Computed values

The reaction O-H* + AlMe3 → O-AlMe2* + CH4 (first ligand exchange) on dried amorphous SiO2, with strained, exposed Si and 1.4 free OH per nm² (1.45 nm² surface cell) was studied in rev-vdW-DF2//r2SCAN+rVV10 (remark: r2SCAN+rVV10 missed its lab check on barriers; one patch of a glass that a learned potential made), where its activation barrier (from the adsorbed state) equals 0.32 eV, its transition-state energy (relative to the separated reactants) equals -0.55 eV and its reverse barrier (from the adsorbed products) equals 1.70 eV. Within r²SCAN, an O atom (neighbours Zn at 1.94 Å (which has 4 O), Zn at 1.95 Å (3 O), Zn at 2.00 Å (4 O), Zn at 2.09 Å (5 O); 3.69 Å from the defect) at an O vacancy holding one H (charge 0; as H on metal; the missing O was bonded to 5 Zn; nearest metals Zn at 2.0 Å, Zn at 2.2 Å, Zn at 2.2 Å, Zn at 2.4 Å and Zn at 2.5 Å) in amorphous Ga-Zn oxide (Ga:Zn = 1:5) (remark: not checked against measurements; a learned potential made the glass; it may ionize in a larger cell; this form is never the stable one in HSE06) is found to have an isotropic ¹⁷O hyperfine coupling of -67.8 MHz, a principal ¹⁷O hyperfine value (smallest in size) of -58.3 MHz, a principal ¹⁷O hyperfine value (middle in size) of -58.6 MHz and a principal ¹⁷O hyperfine value (largest in size) of -86.4 MHz. gaseous Ge(Me-amd)2 (name: bis(N,N'-dimethylacetamidinato)germanium) was studied in B2GP-PLYP-D3(BJ)//ωB97X-D3(BJ) (remark: not checked against measurements; the ion is at best metastable), where its adiabatic electron affinity (the anion is rearranged) equals -0.86 eV and its anion vertical detachment energy (the anion is rearranged) equals 0.37 eV. O_i near the Al2O3/Al0.25Ga0.75N(0001) interface (interface 1: Ga-polar Al0.25Ga0.75N (0001) vs. amorphous Al2O3, site 3.8 Å inside the Al2O3, bonded to 2 Al + 1 O when charged 0, to 3 Al when charged -2) was studied in HISS (remark: one site in one model; a metastable level in HSE06; the same calculation in HSE06 missed its lab check), where its transition level above valence band of Al0.25Ga0.75N (0/-1) equals 2.23 eV and its transition level above valence band of Al0.25Ga0.75N (-1/-2) equals 1.64 eV.